| Formula | Case | Theory | In-P Wiberg bond order (bond to the leaving group) | net atomic charge of the indium centre from intrinsic atomic orbitals [e] | Leaving-phosphorus IAO charge [e] | Wiberg bond index of the forming In–F bond |
|---|---|---|---|---|---|---|
| second activated complex formed as HF splits the indium–phosphorus bond of In(OH)<sub>2</sub>(H<sub>2</sub>O)-PH<sub>2</sub> (a cluster mimicking InP) in aqueous solution | 6 further explicit waters, etchant at 1 mol/L, a path on which the metal first binds the new group; at this point: In-F forms and In-O breaks | ωB97M-V/SMD//B3LYP-D4 | 0.41 | 1.45 | 0.20 | 0.14 |